Calculated properties

PBEsol gives cubic MgMoO6RaSr [F-43m, #216] (remark: doubtful: two programs disagree under PBEsol) a static dielectric constant of 35.

r²SCAN+D3(BJ)-ATM predicts that Sc3PtZn2 [P-3m1] has a density of states within about 0.2 eV of the Fermi level of 0.605 states/eV per atom.

r²SCAN gives tetragonal AcCsF4 [P4/mmm, #123] (+1% axial strain in the [001] direction) a static dielectric constant of 7.

B3LYP predicts that orthorhombic Ag2S4SiZn [Pmn21, #31] has a calculated band gap of 2.9 eV. In the lab, Ag2S4SiZn (Pc) shows an optical gap of 3.28 eV.

HSE06 predicts that orthorhombic LuMgNO [Pmma, #51] has a volume of 14 Å³/atom.

PET-MAD-S 1.6 (machine-learned potential) predicts that CaYIr2Ga [Imm2] has a formation energy of -0.8 eV/atom.

r²SCAN+rVV10 gives rhombohedral MnNb3Ta2 [R-3m, #166] a calculated band gap of 0.0 eV.

BEEF-vdW gives monoclinic BiSbSeTe2 [P2/m, #10] (+1.5% axial strain in the [010] direction) a volume of 34 Å³/atom.